First-principles data

| compound | system | method | remark | bond strength (BDE, 0 K) [eV] |
|---|---|---|---|---|
| gas-phase dissociation HfCl3(NHMe) → HfCl2(NHMe) + Cl | - | r²SCAN-D4//ωB97X-D3(BJ) | not checked against measurements | 5.29 |
| gas-phase dissociation MnMe(CO)2 → MnMe(CO) + CO | - | ωB97M-V//ωB97X-D3(BJ) | not checked against measurements; a structure keeps a stray imaginary mode | 0.54 |
| gas-phase dissociation Ti(vinyl)Cl3 → Ti(vinyl)Cl2 + Cl | - | r²SCAN-D4//ωB97X-D3(BJ) | not checked against measurements | 4.26 |
| the gas-phase dissociation Mo(C4H6)(CO)4 → Mo(CO)4 + 1,3-C4H6 | ligand: butadiene | ωB97M-V//ωB97X-D3(BJ) | not checked against measurements | 2.13 |
| splitting of a free WSCl4 molecule into neutral WSCl3 and Cl fragments | - | CCSD(T)//ωB97X-D3(BJ) | not checked against measurements; some of this molecule's thresholds have a large triples correction | 2.89 |
| gas-phase dissociation MnCp → Mn + Cp | - | PBE0-D3(BJ)//ωB97X-D3(BJ) | not checked against measurements | 2.59 |
| loss of one Al atom from Al(NH3) to give NH3 in the gas phase | - | CCSD(T)//ωB97X-D3(BJ) | not checked against measurements; a structure keeps a stray imaginary mode | 0.48 |
| gas-phase dissociation GeCl2(OMe2) → GeCl(OMe2) + Cl | - | PBE0-D3(BJ)//ωB97X-D3(BJ) | not checked against measurements | 4.11 |